{"compound": "NbCo2As3", "space_group": "P-6m2", "method": "r2SCAN+rVV10", "remark": "the magnetic order is undecided", "total magnetic moment per atom [μ_B/atom]": 0.00}
{"compound": "Cu2FeGaTe4", "space_group": "P-4m2", "method": "r2SCAN+rVV10", "total magnetic moment per atom [μ_B/atom]": 0.00}
{"compound": "Te2S", "space_group": "Pm", "method": "r2SCAN+rVV10", "total magnetic moment per atom [μ_B/atom]": 0.00}
{"compound": "LiCoPd2Be2", "space_group": "P4/mmm", "method": "DFT-r2SCAN", "total magnetic moment per atom [μ_B/atom]": 0.00}
{"compound": "Hf3O5", "space_group": "P63/mmc", "method": "DFT-r2SCAN", "total magnetic moment per atom [μ_B/atom]": 0.00}
{"compound": "PmP2O6Br", "space_group": "P-1", "method": "r2SCAN+rVV10", "remark": "4f moments left out", "total magnetic moment per atom [μ_B/atom]": 0.00}
{"compound": "Sr3O2", "space_group": "Fddd", "method": "DFT-r2SCAN", "total magnetic moment per atom [μ_B/atom]": 0.00}
{"compound": "La4SbO4I", "space_group": "P2/m", "method": "r2SCAN+D4", "total magnetic moment per atom [μ_B/atom]": 0.00}
{"compound": "LiBa2Al(BF4)2F6", "space_group": "R3", "method": "DFT-r2SCAN", "total magnetic moment per atom [μ_B/atom]": 0.00}
{"compound": "Mn3Pd", "space_group": "P-4m2", "method": "DFT-r2SCAN", "total magnetic moment per atom [μ_B/atom]": 0.00}
{"compound": "VF4", "space_group": "I4/mmm", "method": "r2SCAN+U+rVV10", "total magnetic moment per atom [μ_B/atom]": 0.00}
{"compound": "MnFeHfN3", "space_group": "P2_1/m", "method": "DFT-r2SCAN", "total magnetic moment per atom [μ_B/atom]": 0.00}